Simulation summary

PBEsol on HSE06 bands gives electrons as charge carriers in ilmenite-type SnCaO3 an a-axis conductivity mass at 300 K of 0.37 m_e and a conductivity effective mass along the c axis at 300 K of 0.46 m_e. PBEsol on HSE06 bands predicts that electrons in orthorhombic BeSiN2 in Pna21 has an a-axis conductivity mass at 300 K of 0.56 m_e, a conductivity effective mass m*_b (300 K) of 0.57 m_e and a conductivity effective mass along the c axis at 300 K of 0.35 m_e. PBEsol on HSE06 bands with spin–orbit coupling predicts that electrons in InSiTe3 in P-31m has an a-axis conductivity mass at 300 K of 0.41 m_e and a conductivity effective mass along the c axis at 300 K of 0.32 m_e. PBEsol on HSE06 bands predicts that electrons as charge carriers in ordered In0.5Al0.5N in No. 26 has an a-axis conductivity mass at 300 K of 0.22 m_e, a conductivity effective mass m*_b (300 K) of 0.24 m_e and a conductivity effective mass along the c axis at 300 K of 0.22 m_e. PBEsol on HSE06 bands with spin–orbit coupling predicts that holes in WZ InP has an a-axis conductivity mass at 300 K of 0.66 m_e and a conductivity effective mass along the c axis at 300 K of 0.98 m_e. PBEsol on HSE06 bands with spin–orbit coupling gives holes in MgGeAs2 in I-42d an a-axis conductivity mass at 300 K of 0.50 m_e and a conductivity effective mass along the c axis at 300 K of 0.24 m_e. PBEsol on HSE06 bands with spin–orbit coupling predicts that electrons as charge carriers in β-GaTe has an a-axis conductivity mass at 300 K of 0.27 m_e and a conductivity effective mass along the c axis at 300 K of 0.31 m_e. PBEsol on HSE06 bands with spin–orbit coupling predicts that holes in chalcopyrite AlCuSe2 in No. 122 has an a-axis conductivity mass at 300 K of 1.1 m_e and a conductivity effective mass along the c axis at 300 K of 0.57 m_e. PBEsol on HSE06 bands with spin–orbit coupling gives electrons as charge carriers in cristobalite-like GeSe2 in No. 122 an a-axis conductivity mass at 300 K of 0.76 m_e and a conductivity effective mass along the c axis at 300 K of 0.58 m_e. PBEsol on HSE06 bands predicts that electrons as charge carriers in A-type Y2O3 has an a-axis conductivity mass at 300 K of 0.75 m_e and a conductivity effective mass along the c axis at 300 K of 1.0 m_e. PBEsol on HSE06 bands predicts that electrons in wurtzite ZnS in P63mc has an a-axis conductivity mass at 300 K of 0.22 m_e and a conductivity effective mass along the c axis at 300 K of 0.19 m_e. PBEsol on HSE06 bands predicts that holes in rutile SnO2 in No. 136 has an a-axis conductivity mass at 300 K of 1.4 m_e and a conductivity effective mass along the c axis at 300 K of 1.9 m_e. PBEsol on HSE06 bands with spin–orbit coupling gives electrons in rhombohedral BiAlO3 in R3c (remark: The mobility isn't shown to be converged with the carriers' mesh of wavevectors; The power factor isn't converged with the carriers' mesh of wavevectors) an a-axis conductivity mass at 300 K of 0.50 m_e and a conductivity effective mass along the c axis at 300 K of 0.53 m_e. PBEsol on HSE06 bands predicts that holes in 3R-MoS2 in R3m (remark: The mobility isn't shown to be converged with the carriers' mesh of wavevectors) has an a-axis conductivity mass at 300 K of 0.66 m_e and a conductivity effective mass along the c axis at 300 K of 0.83 m_e. PBEsol on HSE06 bands gives electrons in alpha-Al2O3 in R-3c an a-axis conductivity mass at 300 K of 0.38 m_e and a conductivity effective mass along the c axis at 300 K of 0.41 m_e. PBEsol on HSE06 bands with spin–orbit coupling predicts that holes in chalcopyrite AlAgTe2 has an a-axis conductivity mass at 300 K of 0.65 m_e and a conductivity effective mass along the c axis at 300 K of 0.37 m_e. PBEsol on HSE06 bands predicts that electrons as charge carriers in tetragonal InAgS2 has an a-axis conductivity mass at 300 K of 0.18 m_e and a conductivity effective mass along the c axis at 300 K of 0.17 m_e. PBEsol on HSE06 bands with spin–orbit coupling gives holes in ordered ZnTe0.5Se0.5 in No. 115 an a-axis conductivity mass at 300 K of 0.39 m_e and a conductivity effective mass along the c axis at 300 K of 0.67 m_e. PBEsol on HSE06 bands predicts that holes in delafossite AlAgO2 in No. 166 (remark: The mobility isn't shown to be converged with the carriers' mesh of wavevectors; The power factor isn't converged with the carriers' mesh of wavevectors) has an a-axis conductivity mass at 300 K of 1.2 m_e and a conductivity effective mass along the c axis at 300 K of 1.4 m_e. PBEsol on HSE06 bands with spin–orbit coupling gives holes in ZnO an a-axis conductivity mass at 300 K of 1.7 m_e and a conductivity effective mass along the c axis at 300 K of 2.7 m_e. PBEsol on HSE06 bands with spin–orbit coupling gives holes in ordered LiTa0.5Nb0.5O3 in No. 146 (remark: The conductivity mass isn't shown to be converged with the carriers' mesh of wavevectors; Along at least one direction, the mobility isn't converged) an a-axis conductivity mass at 300 K of 2.4 m_e and a conductivity effective mass along the c axis at 300 K of 3.6 m_e. PBEsol on HSE06 bands with spin–orbit coupling gives holes in 6H-SiC in No. 186 an a-axis conductivity mass at 300 K of 1.2 m_e and a conductivity effective mass along the c axis at 300 K of 1.5 m_e.